{"formula": "monoclinic O2Zr", "sg": "P2_1/c, monoclinic", "case": "C-N pair (C_O–N_O), charge +2, spin 1/2, on the O site with 3 Zr at a mean 2.09 Å and the O site with 3 Zr at a mean 2.09 Å, about C1 symmetry, nucleus: O with 4 Zr at 2.12 to 2.37 Å, 3.53 Å from the atom with the most spin", "xc": "DD-PBE0 on HSE06 geometries", "a_iso(¹⁷O) [MHz]": -5.08, "A_dip(¹⁷O) (A∥ = A_iso + 2A_dip) [MHz]": -1.57, "oxygen-17 quadrupole coupling constant (QCC) [MHz]": -0.58, "Voronoi atomic spin population ρ [electrons]": 0.011}
{"formula": "α-Al2O3", "sg": "R-3c, rhombohedral", "case": "Y-H pair (Y_Al–H_i), charge 0, spin 1/2, about C1 symmetry, nucleus: O with 3 Al at 1.87 to 1.94 Å, 1 H at 2.03 Å and 1 Y at 2.29 Å, 2.03 Å from the atom with the most spin", "xc": "DD-PBE0 on HSE06 geometries", "remark": "this charge is never the stable one", "a_iso(¹⁷O) [MHz]": -48.3, "A_dip(¹⁷O) (A∥ = A_iso + 2A_dip) [MHz]": -11.8, "oxygen-17 quadrupole coupling constant (QCC) [MHz]": 2.93, "Voronoi atomic spin population ρ [electrons]": 0.064}
{"formula": "monoclinic HfO2", "sg": "P21/c", "case": "Tc on Hf's site, charge 0, spin 3/2, about C1 symmetry, nucleus: O with 1 Tc at 1.93 Å and 2 Hf at 2.06 to 2.16 Å, 1.93 Å from the atom with the most spin", "xc": "PBEsol on HSE06 geometries", "a_iso(¹⁷O) [MHz]": -0.32, "A_dip(¹⁷O) (A∥ = A_iso + 2A_dip) [MHz]": 3.63, "oxygen-17 quadrupole coupling constant (QCC) [MHz]": -2.87, "Voronoi atomic spin population ρ [electrons]": 0.140}